Computed values

formula; system; method; remark; result
amorphous InGaZnO4 of low density (5.24 g/cm³); In atom (bonded to 5 O at 2.06 to 2.24 Å), defect-free, quenched sample 7; r2SCAN with semicore states; "such values missed their lab check, which had only other elements; a learned potential made the glass"; ¹¹⁵In NMR quadrupolar coupling parameter C_Q 263 MHz
In2O3 in the amorphous phase; In atom (bonded to 6 O at 2.11 to 2.37 Å) (the higher in coupling of 2 such), sample 3, generated by quenching, no defect introduced; HSE06 on r2SCAN geometries; "such values missed their lab check, which had only other elements; a learned potential made the glass"; ¹¹⁵In NMR quadrupolar coupling parameter C_Q 125 MHz
amorphous oxide of In and Zn in the atomic ratio 1:1; "In atom (bonded to 5 O; 2.82 Å from the defect) at interstitial H (charge -1; as a hydroxyl; nearest metals Zn at 2.3 Å, In at 2.5 Å, In at 2.6 Å, In at 2.8 Å and In at 2.8 Å)"; r²SCAN; "such values missed their lab check, which had only other elements; a learned potential made the glass; metals trap two of the electrons, and in HSE06 such forms are almost never as stable as charge +1; includes a lasting rearrangement of the glass"; "¹¹⁵In NMR quadrupolar coupling parameter C_Q 246 MHz; asymmetry ηQ of the quadrupole coupling tensor 0.64"
amorphous In-Ga-Zn oxide (In:Ga:Zn = 1:1:2); "In atom (bonded to 6 O; 3.68 Å from the defect) at an O vacancy holding one H (charge +1; as H on metal; the missing O was bonded to 1 In, 1 Ga and 2 Zn; nearest metals In at 2.0 Å, Zn at 2.3 Å, Zn at 2.4 Å, Ga at 2.7 Å and Zn at 3.5 Å)"; r²SCAN; "such values missed their lab check, which had only other elements; a learned potential made the glass; includes a lasting rearrangement of the glass"; "¹¹⁵In NMR quadrupolar coupling parameter C_Q 229 MHz; asymmetry ηQ of the quadrupole coupling tensor 0.72"
amorphous In-Ga oxide (In:Ga = 3:1); "In atom (bonded to 5 O; to 6 O without the defect; 2.30 Å from the defect) at an O vacancy (charge +2; the missing O was bonded to 4 In; nearest metals In at 2.3 Å, In at 2.3 Å, In at 2.5 Å, In at 3.0 Å and In at 3.2 Å)"; LAK on r2SCAN geometries; "such values missed their lab check, which had only other elements; a learned potential made the glass; includes a lasting rearrangement of the glass"; ¹¹⁵In NMR quadrupolar coupling parameter C_Q -105 MHz
amorphous mixed oxide of indium, gallium and zinc in the atomic proportions 3:1:1; "In atom (bonded to 6 O; 3.43 Å from the defect) at an O vacancy (charge +2; the missing O was bonded to 1 In and 2 Ga; nearest metals Ga at 2.0 Å, In at 2.1 Å, Ga at 2.3 Å, Zn at 2.7 Å and In at 3.4 Å)"; r²SCAN; "such values missed their lab check, which had only other elements; a learned potential made the glass"; "¹¹⁵In NMR quadrupolar coupling parameter C_Q -208 MHz; asymmetry ηQ of the quadrupole coupling tensor 0.40"
amorphous mixed oxide of indium, gallium and zinc in the atomic proportions 4:2:3; In atom (bonded to 6 O at 2.14 to 2.34 Å), sample 5, generated by quenching, no defect introduced; LAK on r2SCAN geometries; "such values missed their lab check, which had only other elements; a learned potential made the glass"; ¹¹⁵In NMR quadrupolar coupling parameter C_Q -167 MHz
amorphous mixed oxide of indium, gallium and zinc in the atomic proportions 2:1:1; "In atom (bonded to 6 O; 3.64 Å from the defect) at interstitial H (charge -1; as a hydroxyl; nearest metals Ga at 2.4 Å, Ga at 2.7 Å, In at 2.7 Å, Ga at 2.8 Å and Ga at 3.1 Å)"; HSE06 on r2SCAN geometries; "such values missed their lab check, which had only other elements; a learned potential made the glass; the structure isn't a minimum in HSE06; it may ionize in a larger cell; metals trap two of the electrons, and in HSE06 such forms are almost never as stable as charge +1; the sign means little, as η is near 1"; ¹¹⁵In NMR quadrupolar coupling parameter C_Q -201 MHz
amorphous In-Ga-Zn oxide (In:Ga:Zn = 4:1:1); "In atom (bonded to 6 O; to 5 O without the defect; 2.60 Å from the defect) at interstitial H (charge -1; as a hydroxyl; nearest metals Zn at 2.3 Å, In at 2.5 Å, In at 2.6 Å, In at 2.6 Å and In at 2.8 Å)"; HSE06 on r2SCAN geometries; "such values missed their lab check, which had only other elements; a learned potential made the glass; it may ionize in a larger cell; metals trap two of the electrons, and in HSE06 such forms are almost never as stable as charge +1"; ¹¹⁵In NMR quadrupolar coupling parameter C_Q -283 MHz
amorphous mixed oxide of indium, gallium and zinc in the atomic proportions 5:1:6; "In atom (bonded to 4 O; 3.27 Å from the defect) at interstitial H (charge +1; as a hydroxyl; nearest metals Zn at 2.4 Å, Zn at 2.6 Å, In at 2.7 Å, In at 2.9 Å and Zn at 3.0 Å)"; r²SCAN; "such values missed their lab check, which had only other elements; a learned potential made the glass"; "¹¹⁵In NMR quadrupolar coupling parameter C_Q -167 MHz; asymmetry ηQ of the quadrupole coupling tensor 0.32"
amorphous oxide of In and Ga in the atomic ratio 1:1; "In atom (bonded to 5 O and 1 H; to 6 O without the defect; 2.02 Å from the defect) at an O vacancy holding one H (charge -1; as H on metal; the missing O was bonded to 3 In and 1 Ga; nearest metals In at 2.0 Å, Ga at 2.1 Å, In at 2.2 Å, In at 2.4 Å and Ga at 3.2 Å)"; HSE06 on r2SCAN geometries; "such values missed their lab check, which had only other elements; a learned potential made the glass; it may ionize in a larger cell; metals trap two of the electrons, and in HSE06 such forms are almost never as stable as charge +1"; ¹¹⁵In NMR quadrupolar coupling parameter C_Q -257 MHz
amorphous oxide of In and Zn in the atomic ratio 5:1; In atom (bonded to 6 O at 2.07 to 2.27 Å), sample 2, generated by quenching, no defect introduced; r2SCAN with semicore states; "such values missed their lab check, which had only other elements; a learned potential made the glass"; ¹¹⁵In NMR quadrupolar coupling parameter C_Q -214 MHz
amorphous In-Ga-Zn oxide (In:Ga:Zn = 10:1:1); "In atom (bonded to 5 O; 2.86 Å from the defect) at interstitial H (charge +1; as a hydroxyl; nearest metals Zn at 2.4 Å, In at 2.6 Å, Ga at 2.6 Å, In at 2.7 Å and In at 2.8 Å)"; r²SCAN; "such values missed their lab check, which had only other elements; a learned potential made the glass"; "¹¹⁵In NMR quadrupolar coupling parameter C_Q 239 MHz; asymmetry ηQ of the quadrupole coupling tensor 0.70"
amorphous mixed oxide of indium, gallium and zinc in the atomic proportions 3:1:2; "In atom (bonded to 5 O; 3.40 Å from the defect) at interstitial H (charge -1; as H on metal; nearest metals Zn at 1.7 Å, Ga at 1.8 Å, In at 2.6 Å, Ga at 3.2 Å and Zn at 3.2 Å)"; r²SCAN; "such values missed their lab check, which had only other elements; a learned potential made the glass; usually not the lowest form at this charge"; "¹¹⁵In NMR quadrupolar coupling parameter C_Q -294 MHz; asymmetry ηQ of the quadrupole coupling tensor 0.56"
amorphous mixed oxide of indium, gallium and zinc in the atomic proportions 2:1:2; In atom (bonded to 6 O at 2.07 to 2.44 Å), sample 1, generated by quenching, no defect introduced; LAK on r2SCAN geometries; "such values missed their lab check, which had only other elements; a learned potential made the glass"; ¹¹⁵In NMR quadrupolar coupling parameter C_Q -232 MHz
amorphous oxide of In and Zn in the atomic ratio 1:2; "In atom (bonded to 5 O; 3.92 Å from the defect) at an O vacancy (charge 0; the missing O was bonded to 1 In and 3 Zn; nearest metals In at 1.9 Å, Zn at 2.0 Å, Zn at 2.5 Å, Zn at 2.6 Å and Zn at 3.3 Å)"; LAK on r2SCAN geometries; "such values missed their lab check, which had only other elements; a learned potential made the glass; the structure isn't a minimum in HSE06; includes a lasting rearrangement of the glass; the sign means little, as η is near 1"; ¹¹⁵In NMR quadrupolar coupling parameter C_Q 168 MHz
amorphous oxide of In and Zn in the atomic ratio 2:1; In atom (bonded to 4 O at 2.05 to 2.12 Å), sample 1, generated by quenching, no defect introduced; r2SCAN with semicore states; "such values missed their lab check, which had only other elements; a learned potential made the glass"; ¹¹⁵In NMR quadrupolar coupling parameter C_Q 205 MHz